Simulation summary

formula; case; theory; remark; result
hydrogen-passivated Si(100)-2×1 surface with a single H on every dimer atom; "surface Si atom (bonded to H and Si, and to 2 O of the adsorbate; 1.2 Å above the adsorbate-free surface's top heavy atom) beside reacted RuO4 (split into O2Ru (on Si) and 2 × O (on Si)), surface coverage 0.85 nm⁻²"; r2SCAN+rVV10; other products may be lower; "silicon–hydrogen bond length 1.49 Å; bonded Si–Si distance 2.42 Å; smallest r(Si–O) to the adsorbed species 1.63 Å; d_max(Si–O) to the adsorbate 1.69 Å"
amorphous SiO₂ with 4.1 OH groups/nm²; "surface Si atom (bonded to H and 3 O; 3.5 Å below the adsorbate-free surface's top heavy atom) beside reacted SiH3(NiPr2) (split into C6H16NSi (on O) and H (on Si)), surface coverage 0.69 nm⁻²"; r2SCAN+rVV10; "one small patch, and a learned potential made the glass; the surface is metastable, as it has a lower form; other products may be lower"; "silicon–hydrogen bond length 1.47 Å; shortest Si–O bond length 1.62 Å; longest Si–O bond length 1.63 Å"